Simulation summary

Compound & System & Theory & Remark & net number of Mo atoms deposited per unit area per cycle at 100 °C [atoms/nm²] & net number of Mo atoms deposited per unit area per cycle at 200 °C [atoms/nm²] \\
\hline
thermal ALD of Mo on Mo(321) from Mo(CO)6, then O3, then H2 & doses: 10 Pa for 2 s then 100 Pa for 10 s then 100 Pa for 10 s, with 5 s purges & a mean-field microkinetic model on RPBE//rev-vdW-DF2 (worse than guessing on published processes) & this model missed its lab check; every site acts as a step edge in the model; the model has no sink for the precursor's carbon, so any that stays limits growth; saturation is unsure, as dense layers rebuild the surface; unlimited, CVD-like growth from an endless supply of gas, with solid Mo4O11 favoured & 350 & 140000 \\